Calculated properties

| Compound | Space group | Method | Remark | Result |
|---|---|---|---|---|
| AgBO2 | C2/c | r2SCAN+rVV10 shifted to the HSE06 gap | - | refractive index at 589 nm nearly parallel to a* 1.88; nb(589 nm) 1.90; principal refractive index at 589 nm (axis inclined 8° to c) 1.93 |
| Sc2GaB2 | Cmmm | DFT (r2SCAN) | - | absorption cross section per particle volume (C_abs/V) for a small sphere immersed in water, 400 to 700 nm 13 μm²/μm³; absorption cross section per particle volume (C_abs/V) for a small sphere immersed in water, 700 to 1350 nm 8.2 μm²/μm³ |
| LaRu4B4 | P42/n | DFT (r2SCAN) | - | ρλ product along the least favorable axis 22.3 ×10⁻¹⁶ Ω m² |
| PaTi4S8 | R-3m | DFT (r2SCAN) | - | magnetic moment per atom 0.08 μB per atom |
| Ba4Y2Cu5PdO14 | Pmmm | r2SCAN+U | - | saturation magnetic polarisation Js 0.034 T; spin polarization at the Fermi level -40 % |
| Bi3SbTe2 | C2/c | r2SCAN+rVV10 | elastically unstable | mass density 8.52 g/cm^3 |
| Cs2Cd3ScF12 | R-3m | DFT (r2SCAN) | - | ΔHf -2.85 eV per atom |
| TbNiC2 | Amm2 | DFT (r2SCAN) | - | 5d-projected electron count per Tb site in the occupied bands 2.0; terbium 5d band centre (filled states only, Fermi level at zero) -4.09 eV; 3d-projected electron count per Ni site in the occupied bands 8.7; nickel 3d band centre (filled states only, Fermi level at zero) -2.89 eV; 2p-projected electron count per C site in the occupied bands 3.3; carbon 2p band centre (filled states only, Fermi level at zero) -5.64 eV |
| BaCa2MnCl8 | P2/m | hybrid DFT (HSE06) | - | magnitude of the largest Mn magnetic moment within atomic spheres 4.51 Bohr magnetons |
| Pd6Sn2Ge | P-62m | DFT (r2SCAN) | - | cell volume per atom 16.4 A^3/atom |
| SrSc2Pt2 | I4/mmm | DFT (r2SCAN) | - | unscreened Drude ħω_p 3.06 eV; lowest plasmon frequency 10.94 eV; plasmonic quality factor −ε1/ε2 at 633 nm 0.21; solar absorptance at zero transmittance 49 %; luminous transmittance of a 10 nm thick film 40 %; bandwidth of hyperbolic dispersion 0.00 eV |
| Y4MgRu3 | P4/mmm | DFT (r2SCAN) | - | bandwidth of hyperbolic dispersion 0.00 eV; absorptive part ε2 of the interband dielectric function averaged from 800 to 2500 nm 32 |
| Ba7Sr2 | P-62m | DFT (r2SCAN) | - | Ba 5d projected DOS at the Fermi level (states/eV per Ba atom) 0.90; Sr 4d projected DOS at the Fermi level (states/eV per Sr atom) 0.57 |
| TiPd4Al | C2/m | DFT (r2SCAN) | - | elastic stiffness constant C46 -1.0 GPa |
| SrNi3B | Imma | DFT (r2SCAN) | - | lightness (L*) 81; CIELAB a* (+ red, − green) -1; b* value 7; C* 7 |
| BaPdO2 | Cmcm | DFT (r2SCAN) | elastically unstable | elastic stiffness constant C11 128 GPa; elastic stiffness constant C12 58.6 GPa; elastic stiffness constant C13 16.1 GPa; elastic stiffness constant C22 151 GPa; elastic stiffness constant C23 46.2 GPa; elastic stiffness constant C33 130 GPa |